HSE06 run on α-quartz O2Si [P3221], pair made of sulfur substituting for oxygen and magnesium substituting for silicon, most stable geometry for each charge state (remark: not checked against measurements) finished: relaxation volume ΔV_rel of the -1 charge state, Fermi energy at the valence band edge = 27.0 Å³, ΔV_rel (q = -1, EF = EC) = 10.2 Å³
r2SCAN ΔSCF on r2SCAN+rVV10 geometries run on amine-functionalized monoclinic HfO2(001) bearing 3.8 bridging NH2 and 3.8 bridging OH groups per square nanometer, C atom (in C6O6W; bonded to O and W; C-O 1.15 Å, C-W 2.02 Å) of reacted W(CO)6 (turned into C6H2NO6W (with NH2 from the slab, on Hf)), areal coverage of 0.95 per square nanometer (remark: its lab check passed, but had no case like this; the surface is metastable, as it has a lower form; other products may be lower) finished: C 1s core-level binding energy (CLBE, from the surface's pre-adsorption vacuum level, aligned to one measured peak) = 290.90 eV